Simulation summary

Na3BrI2 in Cm, ordering with Cm symmetry, 50% of pairs unlike by r²SCAN (remark: doubtful: it includes the strain energy of another functional's geometry) -> energy relative to the ordered Imm2 structure 1.509 meV atom⁻¹
Ti4MoGeSi2 in Cmmm by HSE06 (remark: doubtful: it includes the strain energy of another functional's geometry) -> energy relative to the ordered Imm2 structure -68.93 meV atom⁻¹
ZrTi2Pd5 in I4/mmm by optPBE-vdW (remark: doubtful: it includes the strain energy of another functional's geometry) -> energy relative to the ordered Imm2 structure 12.45 meV atom⁻¹
Al5N3PAs in C2221 by PBEsol -> energy relative to the ordered Imm2 structure -0.510 meV atom⁻¹
CsRbCd2SbAs in Amm2 by r²SCAN+SOC (remark: doubtful: it includes the strain energy of another functional's geometry) -> energy relative to the ordered Imm2 structure -3.560 meV atom⁻¹
Ge2SnSSe2 in C2, ordering with C2 symmetry, 56% of pairs unlike by LAK (remark: doubtful: it includes the strain energy of another functional's geometry) -> energy relative to the ordered Imm2 structure -4.058 meV atom⁻¹
Hg3S2Te in Cc, ordered Cc structure by PBEsol (remark: doubtful: it relaxed to a cell whose proportions differ from the given one's by over 8%) -> energy relative to the ordered Imm2 structure -2.165 meV atom⁻¹
Cu2GeS3 in Cm, ordered Cm structure by AM05 (remark: doubtful: it includes the strain energy of another functional's geometry) -> energy relative to the ordered Imm2 structure 74.41 meV atom⁻¹